Simulation summary

Calculations on a RbCl(100)/Ag2GeS3(110) heterostructure with r²SCAN+rVV10 with HSE06 band edges yield a valence band offset (RbCl relative to Ag2GeS3) of -2.70 eV and a conduction band offset (RbCl relative to Ag2GeS3) of 1.97 eV.
With r²SCAN+rVV10 with HSE06 band edges, we obtain for a NaCl(100)/MnSe(100) heterostructure a valence band offset (NaCl relative to MnSe) of -3.87 eV and a conduction band offset (NaCl relative to MnSe) of 0.623 eV.
Calculations on an Ar(100)/ferroelectric orthorhombic HfO2(100) heterostructure with r²SCAN+rVV10 with HSE06 band edges yield a valence band offset (Ar relative to HfO2) of -2.52 eV and a conduction band offset (Ar relative to HfO2) of 1.85 eV.
Calculations on a Ge(111)/V2O5(001) heterostructure with r²SCAN+rVV10 with HSE06 band edges yield a valence band offset (Ge relative to V2O5) of 2.57 eV and a conduction band offset (Ge relative to V2O5) of 0.403 eV.
Calculations on Pmc21 AlGaN2(100) [wurtzite (11-20)] on I41/amd TiO2(101) with r²SCAN+rVV10 with HSE06 band edges yield a valence band offset (AlGaN2 relative to TiO2) of 1.88 eV and a conduction band offset (AlGaN2 relative to TiO2) of 2.68 eV.
Calculations on a RbCl(100)/Si(111) heterostructure with r²SCAN+rVV10 with HSE06 band edges yield a valence band offset (RbCl relative to Si) of -3.54 eV and a conduction band offset (RbCl relative to Si) of 1.64 eV.
With r²SCAN+rVV10 with HSE06 band edges, we obtain for a Pr2O2S(0001)/trigonal Pr2O3(0001) heterostructure (remark: 4f levels left out) a valence band offset (Pr2O2S relative to Pr2O3) of 0.944 eV and a conduction band offset (Pr2O2S relative to Pr2O3) of -0.376 eV.
Calculations on a Lu2Ti2O7(110)/ZnSe(110) heterostructure with r²SCAN+rVV10 with HSE06 band edges yield a valence band offset (Lu2Ti2O7 relative to ZnSe) of -2.33 eV and a conduction band offset (Lu2Ti2O7 relative to ZnSe) of -0.398 eV.